PBE+D3(BJ) predicts that Sb substituting for Se in WVS2Se2 (P-6m2) (1 in 8) has a lattice parameter a of 3.180 Å, a lattice constant c of 12.60 Å, an average distance from the dopant site to its 3 nearest neighbors of 2.779 Å and a relative change in mean atomic volume of 0.769 %.

r²SCAN gives a bromine dopant on a sulfur site (Br(S)) (4-fold site) in covellite CuS (P63/mmc) (5.56% Br doping) a lattice parameter a of 3.790 Å, a lattice constant c of 16.45 Å, an average distance from the dopant site to its 4 nearest neighbors of 2.554 Å and a relative change in mean atomic volume of 1.746 %.

r²SCAN predicts that a phosphorus dopant on a silicon site (P(Si)) (3-fold site) in trigonal Si2CGe (P3m1) (substitution level 1/18) has a lattice parameter a of 3.485 Å, a lattice constant c of 5.881 Å and a relative change in mean atomic volume of 1.827 %.

As measured, TiO2 (tetragonal) has a density of 4.23 g/cm³ (298 K). GGA-PBEsol predicts that TiO2 (P6222) has a lattice parameter a of 5.713 Å, a lattice constant c of 6.275 Å, a theoretical density of 2.243 g cm⁻³, a nearest-neighbor distance averaged over all atoms of 1.808 Å and a Ti–neighbour distance averaged over the 4 closest atoms of 1.808 Å.

GGA-PBEsol gives an oxygen dopant on a nitrogen site (O(N)) (next to 1 Al and 3 Ga) in trigonal ordered Ga0.5Al0.5N (P3m1) (substitution level 1/16) a lattice parameter a of 3.156 Å, a lattice constant c of 10.24 Å, an average distance from the dopant site to its 4 nearest neighbors of 1.986 Å and a relative change in mean atomic volume of 1.138 %.

GGA-PBE predicts that S substituting for N (site 2 of 2) in beta-Si3N4 (P63/m) (1 in 16) has a lattice parameter a of 7.780 Å, a lattice constant c of 2.978 Å, an average distance from the dopant site to its 3 nearest neighbors of 2.146 Å and a relative change in mean atomic volume of 4.989 %.

When SrTiO3 (I4/mcm) is measured, a = 5.51, c = 7.798 Å (tetragonal, below 105 K). When SrTiO3 (perovskite, Pm-3m) is measured, the density is 5.12 g/cm³ (from unit-cell volume). GGA-PBE predicts that tetragonal SrTiO3 has a lattice parameter a of 5.558 Å, a lattice constant c of 7.898 Å, a theoretical density of 4.996 g cm⁻³, a nearest-neighbor distance averaged over all atoms of 2.111 Å and a Sr–neighbour distance averaged over the 12 closest atoms of 2.785 Å.

r²SCAN predicts that Cd substituting for Ga (site 1 of 2) in InGa2P3 (P3m1) (1 in 8) has a lattice parameter a of 3.972 Å, a lattice constant c of 9.822 Å, an average distance from the dopant site to its 4 nearest neighbors of 2.529 Å and a relative change in mean atomic volume of 1.696 %.

Experiment gives ZnS (R3m) a = 3.82, c = 46.8 Å (15R, hexagonal axes). r²SCAN gives 15R-ZnS (R3m) a lattice parameter a of 3.810 Å and a lattice constant c of 46.74 Å.

GGA-PBEsol gives monoclinic TiIrSi2 (P21/m) a lattice parameter a of 4.646 Å, a b-axis length of 3.994 Å, a lattice constant c of 6.113 Å, a theoretical density of 8.795 g cm⁻³, a nearest-neighbor distance averaged over all atoms of 2.428 Å and a cell angle beta (conventional cell) of 99.49 deg.

DFT-LDA predicts that N substituting for O (site 1 of 2) in Rb3TaO8 (I-42m) (1 in 16) has a lattice parameter a of 6.957 Å, a lattice constant c of 7.695 Å, an average distance from the impurity site to its closest neighbour of 1.368 Å and a relative change in mean atomic volume of 0.957 %.

GGA-PBE gives Ge substituting for Si in Mg2SnSiN4 (I-4) (1 in 4) a lattice parameter a of 4.752 Å, a lattice constant c of 8.956 Å, an average distance from the dopant site to its 4 nearest neighbors of 1.885 Å and a relative change in mean atomic volume of 1.359 %.

r2SCAN+D3(BJ) predicts that an arsenic dopant on a selenium site (As(Se)) in hexagonal WMoS2Se2 (P-6m2) (substitution level 1/8) has a lattice parameter a of 3.236 Å, a lattice constant c of 12.64 Å, an average distance from the dopant site to its 3 nearest neighbors of 2.533 Å and a relative change in mean atomic volume of -0.233 %.

GGA-PBE predicts that monoclinic ordered Sn0.5Ge0.25Si0.25 (Cm) has a lattice parameter a of 7.520 Å, a b-axis length of 4.343 Å, a lattice constant c of 7.521 Å, a theoretical density of 4.849 g cm⁻³, a nearest-neighbor distance averaged over all atoms of 2.646 Å and a Ge–neighbour distance averaged over the 4 closest atoms of 2.674 Å.

GGA-PBEsol predicts that Ti4GeSi7 (C2) has a lattice parameter a of 8.542 Å, a b-axis length of 8.239 Å and a lattice constant c of 4.792 Å.

GGA-PBE predicts that a silver dopant on a sodium site (Ag(Na)) in tetragonal Na2CaOF2 (P4/mmm) (substitution level 1/8) has a lattice parameter a of 4.650 Å, a lattice constant c of 4.706 Å, an average distance from the dopant site to its 4 nearest neighbors of 2.385 Å and a relative change in mean atomic volume of -0.132 %.